Computed values

[r²SCAN+rVV10] a regular Ga-O bond near the interface of amorphous Al2O3 on amorphous InGaZnO4, 2.3 Å into the amorphous InGaZnO4 from interface 1, total charge 0, reaction: among the atoms of Ga-O + HF, a step that breaks Ga-O and O-H and forms O-H (remark: one path at one site in one model; a more direct path may be much lower; not checked against measurements): forward barrier = 0.46 eV, reverse barrier = 0.60 eV
[HSE06 hybrid DFT] O-vacancy defect near the interface of an amorphous SiO₂ film on amorphous InGaZnO₄ (model #2), 6.6 Å into the amorphous InGaZnO4 from interface 1, total charge 0, reaction: the O vacancy + H2 → 2 H on its cations (remark: one path at one site in one model; not checked against measurements): forward barrier = 1.25 eV, reverse barrier = 1.94 eV, reaction energy (final less initial state) = -0.69 eV
[r2SCAN meta-GGA] V_O defect in the interface region of a-HfO₂ on a-InGaZn₄O₇, 0.6 Å into the amorphous InGaZn4O7 from interface 1, total charge +1, reaction: H in the O vacancy → the vacancy + H on a nearby anion (remark: one path at one site in one model; not checked against measurements): forward barrier = 0.93 eV, reverse barrier = 0.08 eV, reaction energy (final less initial state) = 0.85 eV
[HSE06 hybrid DFT] an O vacancy near the interface of amorphous Al2O3 on amorphous In3GaZn2O8, 1.4 Å into the amorphous Al2O3 from interface 2, total charge +2, reaction: H in the O vacancy + H on a nearby anion → the vacancy + H2 (remark: one path at one site in one model; the reactants have a lower arrangement; not checked against measurements): forward barrier = 1.28 eV
[r2SCAN meta-GGA] Si dangling bond (back-bonded to two Ge and one Si) near the HfO₂/SiO₂/Si₀.₇₅Ge₀.₂₅(001) interface with Si₀.₇₅Ge₀.₂₅ strained to Si, 0.6 Å into the Si0.75Ge0.25 from interface 4, the lower (001) face of Si0.75Ge0.25 against SiO2, total charge +1, reaction: Si-H + H in a bond of the channel → bare Si + H2 (remark: one path at one site in one model; a lower spin state wasn't relaxed; the same calculation in HSE06 missed its lab check): forward barrier = 0.77 eV, reverse barrier = 0.38 eV, reaction energy (final less initial state) = 0.38 eV
[RPBE] a regular Si-Si bond near the interface of SiO2 on Si(001) (model 2), 1.9 Å into the Si from interface 1, total charge 0, reaction: Si-Si + H2 → Si-H + H-Si (remark: one path at one site in one model; not checked against measurements): forward barrier = 1.81 eV, reverse barrier = 1.69 eV, reaction energy (final less initial state) = 0.12 eV
[HISS] regular Si-O bond near the interface of nitrided SiO2 on 4H-SiC(11-20), 0.7 Å into the amorphous SiO2 from interface 1, total charge 0, reaction: Si-O + H2 → Si-H + H-O (remark: one path at one site in one model; not checked against measurements): forward barrier = 2.62 eV, reverse barrier = 0.73 eV, reaction energy (final less initial state) = 1.88 eV
[HISS] N(Si)2 dangling-bond defect near the interfaces of Si₃N₄ with the polar faces of GaN, 4.8 Å into the amorphous Si3N4 from interface 2, the N face, (000-1), of GaN against Si3N4, total charge 0, reaction: N• + H2 → N-H + H (remark: one path at one site in one model; not checked against measurements): forward barrier = 0.17 eV, reverse barrier = 0.68 eV, reaction energy (final less initial state) = -0.51 eV
[RPBE] a Si dangling bond (backed by three O) near the interface of SiO2 on Si0.75Ge0.25(001) strained to Si, 3.6 Å into the amorphous SiO2 from interface 2, total charge 0, reaction: Si-H + H2O → Si-OH + H2 (remark: one path at one site in one model; not checked against measurements): forward barrier = 1.41 eV
[r2SCAN meta-GGA] Si dangling-bond defect of the Si_2O≡Si type near the interface of HfSiO₄ on Si(001), 0.6 Å into the Si from interface 2, the lower (001) face of Si against HfSiO4, total charge 0, reaction: Si• + H2 → Si-H + H (remark: one path at one site in one model; the released atom ends up bonded, not free; the same calculation in HSE06 missed its lab check): forward barrier = 0.74 eV, reverse barrier = 1.09 eV, reaction energy (final less initial state) = -0.36 eV
[HISS] regular Al-O bond near the a-Al₂O₃/a-InGa₃Zn₂O₈ interface, 0.1 Å into the amorphous InGa3Zn2O8 from interface 1, total charge 0, reaction: among the atoms of Al-O + H2, a step that breaks In-O and H-H and forms In-H, Zn-O and O-H (remark: one path at one site in one model; a more direct path may be much lower; not checked against measurements): forward barrier = 1.05 eV, reverse barrier = 0.11 eV
[HSE06 hybrid DFT] nitrogen vacancy (V_N) in the vicinity of the Al₂O₃/GaN(0001) interface, 6.2 Å into the GaN from interface 2, the N face, (000-1), of GaN against Al2O3, total charge +1, reaction: the N vacancy + H2 → 2 H on its cations (remark: one path at one site in one model; not checked against measurements): forward barrier = 0.15 eV, reverse barrier = 2.04 eV, reaction energy (final less initial state) = -1.89 eV
[r2SCAN meta-GGA] an O vacancy near the interface of amorphous HfO2 on amorphous In3GaZn2O8, 6.3 Å into the amorphous In3GaZn2O8 from interface 2, total charge +1, reaction: H in the O vacancy → the vacancy + H on a nearby anion (remark: one path at one site in one model; not checked against measurements): forward barrier = 1.31 eV
[r2SCAN meta-GGA] V_O defect in the interface region of a-Al₂O₃ on a-InGaZn₄O₇, 1.9 Å into the amorphous Al2O3 from interface 1, total charge +2, reaction: H in the O vacancy + H on a nearby anion → the vacancy + H2 (remark: one path at one site in one model; the reactants have a lower arrangement; not checked against measurements): forward barrier = 0.52 eV, reaction energy (final less initial state) = 0.01 eV
[HISS] unsaturated bond on a Ge atom bonded to three other Ge atoms, close to the interface of Al₂O₃ on Ge(001), 0.6 Å into the Ge from interface 2, the lower (001) face of Ge against Al2O3, total charge 0, reaction: Ge• + H2O → Ge-OH + H (remark: one path at one site in one model; the bonds that change differ from those named; the released atom ends up bonded, not free; not checked against measurements): forward barrier = 0.09 eV
[HSE06 hybrid DFT] a Ga dangling bond (backed by three N) near the interface of SiO2 on the polar faces of Al0.25Ga0.75N, 0.6 Å into the Al0.25Ga0.75N from interface 1, the metal face, (0001), of Al0.25Ga0.75N against SiO2, total charge +1, reaction: Ga-H + H on an anion → bare Ga + H2 (remark: one path at one site in one model; the reactants have a lower arrangement; not checked against measurements): forward barrier = 0.33 eV, reaction energy (final less initial state) = 0.11 eV
[r2SCAN meta-GGA] regular Si-O bond near the a-HfO₂/a-SiO₂ interface, 1.3 Å into the amorphous SiO2 from interface 1, total charge 0, reaction: Si-O + HF → Si-F + H-O (remark: one path at one site in one model; an end point may not be fully relaxed; more than one step, with one saddle converged; the path dips below its start; not checked against measurements): forward barrier = 1.30 eV
[LC-ωPBE] Ga dangling bond with two As and one O back-bond near the Al₂O₃/Ga-terminated GaAs(001) interface, 0.8 Å into the GaAs from interface 1, the upper cation-terminated (001) face of GaAs against Al2O3, total charge 0, reaction: Ga• + HF → Ga-F + H (remark: one path at one site in one model; the released atom ends up bonded, not free; an end point may not be fully relaxed; not checked against measurements): forward barrier = 0.11 eV, reverse barrier = 1.30 eV, reaction energy (final less initial state) = -1.18 eV
[HISS] Ge dangling-bond defect of the Ge_2O≡Ge type near the interface of GeO₂ on Ge(001), 0.9 Å into the Ge from interface 1, total charge 0, reaction: Ge-H → bare Ge + H on a nearby anion (remark: one path at one site in one model; not checked against measurements): forward barrier = 1.01 eV, reverse barrier = 0.09 eV, reaction energy (final less initial state) = 0.92 eV
[r2SCAN meta-GGA] N DB with two Si back bonds near the Si₃N₄/(001) Si interface, 1.6 Å into the amorphous Si3N4 from interface 1, total charge 0, reaction: N-H + H′2 → N-H′ + HH′ (remark: one path at one site in one model; more than one step, with one saddle converged; not checked against measurements): forward barrier = 2.22 eV, reverse barrier = 2.22 eV
[r2SCAN meta-GGA] regular O site near the interface between amorphous InGaZnO₄ and amorphous HfO₂ on top of it, 1.8 Å into the amorphous HfO2 from interface 2, total charge +1, reaction: O-H → H on another O, sought towards the channel's middle (remark: one path at one site in one model; not checked against measurements): forward barrier = 0.86 eV
[HISS] near-interface Ga dangling bond backed by three N, Al₂O₃ on Al₀.₂₅Ga₀.₇₅N(0001), 0.9 Å into the Al0.25Ga0.75N from interface 1, the Ga face, (0001), of Al0.25Ga0.75N against Al2O3, total charge +1, reaction: Ga-H + H on an anion → bare Ga + H2 (remark: one path at one site in one model; not checked against measurements): forward barrier = 0.19 eV, reverse barrier = 0.28 eV, reaction energy (final less initial state) = -0.09 eV
[HSE06 hybrid DFT] an N vacancy near the interface of SiO2 on GaN(1-100), 1.7 Å into the GaN from interface 1, total charge +2, reaction: H in the N vacancy → the vacancy + H on a nearby anion (remark: one path at one site in one model; not checked against measurements): forward barrier = 1.71 eV, reverse barrier = 1.71 eV, reaction energy (final less initial state) = -0.01 eV
[HSE06 hybrid DFT] V_O defect in the interface region of a-HfO₂ on a-In₂O₃, 5.4 Å into the amorphous HfO2 from interface 1, total charge +1, reaction: H in the O vacancy → the vacancy + H on a nearby anion (remark: one path at one site in one model; an end point may not be fully relaxed; not checked against measurements): forward barrier = 2.34 eV
[RPBE] As DB [one Al, one Ga, one In back-bonded] near the Al2O3/As-terminated In0.5Ga0.5As(001) interface, 1.1 Å into the In0.5Ga0.5As from interface 1, the upper As-terminated (001) face of In0.5Ga0.5As against Al2O3, total charge 0, reaction: As-H → bare As + H on a nearby anion (remark: one path at one site in one model; not checked against measurements): forward barrier = 0.80 eV
[HISS] Si₄O₅N₂ on Si(001), Si dangling bond (backed by three Si, a model of the Pb1 centre) near the interface, 1.0 Å into the Si from interface 2, total charge -1, reaction: Si-H + H in a bond of the channel → bare Si + H2 (remark: one path at one site in one model; the bonds that change differ from those named; the same calculation in HSE06 missed its lab check): forward barrier = 1.68 eV, reverse barrier = 0.64 eV, reaction energy (final less initial state) = 1.04 eV